Formula	Symmetry	Functional	Result
AlCNSi	Pmm2	r2SCAN+rVV10	mass per unit volume 3.24 g/cc; energy relative to competing phases 192 meV per atom; cohesion energy 6.08 eV/atom
B4CrMn2	Immm	r²SCAN	mass per unit volume 6.01 g/cc; energy relative to competing phases 2 meV per atom; cohesion energy 5.38 eV/atom; density of states at the Fermi level 0.37 per eV per atom